Ga₂AlP₃ (gallium aluminum phosphide) (P3m1, no. 156), (0001) biaxial strain, ε = +2% by GFN1-xTB (tight binding) => strain energy Es 7.965 meV per atom, half-trace of the in-plane stress tensor (compression negative) 2.820 GPa
In2B2AsP3 (Pm) by r2SCAN+SOC (remark: doubtful: the gap is so narrow that the bands may be inverted) => mh* (harmonic average over directions) 0.316 mₑ
ordered MgSn₀.₅Ge₀.₅O₃ (R3, no. 146) by optPBE-vdW => bulk elastic modulus 152 GPa
YSn₂N₃ (yttrium tin nitride) (P3̄m1, no. 164) by r2SCAN+SOC => E_form -0.20 eV atom⁻¹
Gd₂B (gadolinium boride) (R3̄m, no. 166) by HSE => bulk elastic modulus 44 GPa
FeRhNi (I4mm) by GGA-PBEsol => longitudinal sound velocity vl (polycrystalline) 5.862 km s⁻¹, polycrystalline shear wave velocity 3.147 km s⁻¹, θD^el 459.4 K
Li3Hf2ZrSe6 (P-31m) by HSE => mean atomic volume 19.7 Å^3/atom
AuSn₂In intermetallic (I4̄m2, no. 119), with the lattice vectors of AuAg₂In by r²SCAN (remark: doubtful) => average band velocity magnitude at EF 13.02 10⁵ m/s
Hf₂MnIr intermetallic (Fm3̄m, no. 225) by PBEsol+DMFT => largest local d moment surviving at long times in the paramagnet 0.120 Bohr magnetons, largest instantaneous d-shell magnetic moment 1.740 Bohr magnetons, quasiparticle mass enhancement 1.158
ordered GaP₀.₂As₀.₈ (I4̄m2, no. 119) by HSE => mean atomic volume 22.4 Å^3/atom
ordered Cs₀.₅K₀.₅Cl₀.₅I₀.₅ (R3m, no. 160) by PET-OMAD-S (machine-learned potential) => mean atomic volume 41.6 Å^3/atom
ScTa5 (Cmmm) by GGA-PBEsol => lowest zone-center optical phonon frequency (negative if imaginary) 73.31 cm-1
TiPt₅P (titanium platinum phosphide) (P4/mmm, no. 123), under +1.5% shear between [110] and [001] by MACE-MPA-0 (machine-learned potential) => strain energy Es 0.540 meV per atom, shearing stress 0.748 GPa
Sr₂ThAg₂S₅ (strontium thorium silver sulfide) (C2/m, no. 12) by r²SCAN => mh* (harmonic average over directions) 0.847 mₑ
ordered Mg₀.₂₅Cd₀.₇₅Se₀.₂₅Te₀.₇₅ (P3m1, no. 156), uniaxial [112̄0] strain of +1.5% by DFT-LDA => mean atomic volume 31.2 Å^3/atom
ordered Si₀.₅Sn₀.₂₅Ge₀.₂₅ (Cc, no. 9), uniaxial [001] strain of +1% by DFT-LDA => mean atomic volume 23.1 Å^3/atom
ordered Zn₀.₂Cd₀.₈S₀.₂Se₀.₈ (Imm2, no. 44) by HISS => theoretical band-gap energy 2.06 eV
Mg₅OSe₄ (Immm, no. 71) by r2SCANh+SOC => theoretical band-gap energy 2.56 eV
TiMnSn₂O₈ (titanium manganese tin oxide) (Immm, no. 71) by r²SCAN (remark: without LO-TO splitting) => top zone-centre optical mode 797 cm-1
SnAs₂O₆F₂ (P3̄m1, no. 164) by HSE06+D3 (remark: doubtful: two programs disagree under rVV10) => theoretical Eg^dir 4.170 eV
Al7P5As2 (R3m) by GGA-PBEsol => polycrystalline shear wave velocity 3.977 km s⁻¹, θD^el 477.0 K
SrPdGe₃ (strontium palladium germanide) (Fmm2, no. 42) by GGA-PBEsol => mean atomic volume 20.2 Å^3/atom
Fr2AgBiBr2Cl4 (I4/mmm) by r²SCAN => mean atomic volume 33.7 Å^3/atom
NbLiSO₆ (R3, no. 146) by DD-RSH-CAM => theoretical Eg^dir 4.959 eV
Na₂SrSnI₆ (sodium strontium tin iodide) (R3, no. 146) by GGA-PBEsol => εs 10.1
ordered Ga₂Si₀.₅Ge₀.₅Te (I4̄, no. 82) by GLLB-SC => theoretical band-gap energy 1.17 eV
TaPd₂Al intermetallic (P4/mmm, no. 123), (001) biaxial strain, ε = +1% by GGA-PBEsol => mean atomic volume 15.0 Å^3/atom
Mg2Cu (P63/mmc) by PET-OMat-S (machine-learned potential) => E_form -0.05 eV atom⁻¹; vs measured: Mg2Cu (Fddd): formation enthalpy -6.95 kcal/mol (298 K)
V2GaC (P63/mmc) by GGA-PBEsol => lowest zone-center optical phonon frequency (negative if imaginary) 99.29 cm-1
Sc2ZnGa (Fm-3m) by rVV10 => DOS within ~0.2 eV of EF 0.714 states/eV per atom, average band velocity magnitude at EF 2.915 10⁵ m/s
PtZrHfTe₄S₂ (Cm, no. 8) by HSE => DOS within ~0.4 eV of EF 0.230 states/eV per atom
Mn5Al (P4/mmm) by DFT-LDA (remark: doubtful) => DOS within ~0.2 eV of EF 1.364 states/eV per atom, spin polarisation in the vicinity of the Fermi level 87.65 %, maximum site-projected spin moment 2.437 Bohr magnetons